First-principles data

Crystal, Space group, Case, Theory, Result
KMnSnCl5, C2/c, -, r2SCAN+U+rVV10, m_h* (3° from c) 0.70 m0; effective hole mass parallel to b 4.5 m0; hole effective mass at 3° from the a* axis 9.4 m0
BaPdNpS3, "P2_1/m, No. 11", 237Np Mössbauer parameters, r²SCAN, Np isomer shift δ (vs. NpAl2) 12 mm/s
Y2Pd5Ga3, "Cmc2_1, No. 36", -, r²SCAN, formation energy from the elements -0.84 eV per atom
HfCoRhZn, "F-43m, No. 216", -, r²SCAN, volume scaling exponent of the magnetic moment 4.57; incompressibility K 163 GPa
ZnRhF5, "C2/c, No. 15", -, r2SCAN shifted to the HSE06 gap, photon energy at which the direct absorption coefficient reaches 1 μm⁻¹ 4.00 eV; calculated absorption edge offset above E_g 0.77 eV; photon energy at which the direct absorption coefficient reaches 10 μm⁻¹ 4.21 eV; optical absorption coefficient for vertical transitions at a wavelength of 589 nm 0.00 per μm; ideal PCE at 0.5 μm absorber thickness (direct transitions only) 0.3 %
V3Zn3C, "Fd-3m, No. 227", -, r²SCAN, 400–700 nm absorption cross section per volume of a sphere in water in the small-particle limit 12 μm²/μm³; 700–1350 nm absorption cross section per volume of a sphere in water in the small-particle limit 4.3 μm²/μm³
LaMg8Zn4, "I4/mmm, No. 139", -, r²SCAN, occupation n_5d per La atom 3.4; occupied La 5d band center relative to the Fermi level -1.40 eV; occupation n_4f per La atom 0.1; occupied La 4f band center relative to the Fermi level -1.01 eV; occupation n_3d per Zn atom 10; occupied Zn 3d band center relative to the Fermi level -7.48 eV
YbFe6Ga6, Immm, -, r²SCAN, mean net atomic charge of Yb from Bader analysis 1.36 e; mean net atomic charge of Fe from Bader analysis -0.10 e; mean net atomic charge of Ga from Bader analysis -0.13 e
Nb2Ni3Cu, "P6_3/mmc, No. 194", -, r²SCAN, magnetization M 0.44 Bohr magnetons per atom
C19H16BrP, "P2_1, No. 4", -, r2SCAN+rVV10, average electron effective mass 2.00 m0
La3Al2Sn3, "Cmcm, No. 63", -, r²SCAN, total spin moment M_spin with spin–orbit coupling (SOC) 0.83 μB per formula unit
C12H24Br2CaN6O7, "C2, No. 5", -, r2SCAN+rVV10, mean net atomic charge of Ca from Bader analysis 1.68 e; mean net atomic charge of C from Bader analysis 0.67 e; mean net atomic charge of O from Bader analysis -1.27 e; mean net atomic charge of N from Bader analysis -1.27 e; mean net atomic charge of H from Bader analysis 0.34 e; mean net atomic charge of Br from Bader analysis -0.73 e
TaNb6W, "Amm2, No. 38", -, r²SCAN, mean net atomic charge of Ta from Bader analysis -0.09 e; mean net atomic charge of Nb from Bader analysis 0.18 e; mean net atomic charge of W from Bader analysis -1.01 e
Mg2FeF6, "P4_2/mnm, No. 136", -, r2SCAN+U, paramagnetic Curie–Weiss temperature -0.56 K
Ba4AlBi4, "P4_2/nmc, No. 137", -, r2SCAN+rVV10, occupation n_5p per Ba atom 6.0; occupied Ba 5p band center relative to the Fermi level -13.41 eV; occupation n_3p per Al atom 2.1; occupation n_6s per Bi atom 1.8; occupied Bi 6s band center relative to the Fermi level -9.84 eV; occupation n_6p per Bi atom 4.5
NH4MnAs3S6, "R3, No. 146", -, r²SCAN, average electron effective mass 1.60 m0
MnNi4In, F-43m, -, r2SCAN with spin–orbit coupling, orbital contribution to the Mn magnetic moment with spins oriented along the a axis 0.006 Bohr magnetons; orbital contribution to the Ni magnetic moment with spins oriented along the a axis 0.034 Bohr magnetons
BaMnP2S8, "P-3, No. 147", -, r²SCAN, magnetisation μ_0M 0.13 T
KNa2GdBr6, "R3, No. 146", -, r2SCAN+rVV10 shifted to the HSE06 gap, static index of refraction (electronic only) 1.67; electronic part of the relative permittivity (ε_el) 2.80; refractive index at a wavelength of 589 nm 1.70; long-wavelength Δn 0.002; 589 nm birefringence 0.002; Abbe value 42
Hf3Zr2Bi2, "C2/m, No. 12", -, r²SCAN, "plasma energy ħω_p 2.50 eV; rms Fermi velocity ⟨v_F²⟩^(1/2) 2.90 ×10⁵ m/s; bulk resistivity × electron mean free path 24.2 ×10⁻¹⁶ Ω m²; ω_p,min 2.14 eV; ω_p,max 2.83 eV; electrical resistivity times electron mean free path (ρ·λ) for transport along the best axis 19.8 ×10⁻¹⁶ Ω m²"
La4PdCu, "P4/mcc, No. 124", -, r²SCAN, La 5d partial density of states at the Fermi level per eV per La atom 0.97; La 4f partial density of states at the Fermi level per eV per La atom 0.096; Pd 4d partial density of states at the Fermi level per eV per Pd atom 0.12; Cu 3d partial density of states at the Fermi level per eV per Cu atom 0.064
Tl3Y2PaS6, "C2/m, No. 12", -, r2SCAN+rVV10, magnitude of the Pa spin magnetic moment with spin-orbit coupling 0.85 Bohr magnetons; total spin moment M_spin with spin–orbit coupling (SOC) 1.54 μB per formula unit
Li2U3O7(PO4)2, "I4_1/amd, No. 141", -, r2SCAN shifted to the HSE06 gap with spin–orbit coupling, photon energy at which the direct absorption coefficient reaches 1 μm⁻¹ 4.22 eV; calculated absorption edge offset above E_g 0.11 eV; photon energy at which the direct absorption coefficient reaches 10 μm⁻¹ 4.82 eV; optical absorption coefficient for vertical transitions at a wavelength of 589 nm 0.00 per μm; ideal PCE at 0.5 μm absorber thickness (direct transitions only) 0.0 %
CaScSn2, "Amm2, No. 38", -, r²SCAN, formation energy from the elements -0.61 eV per atom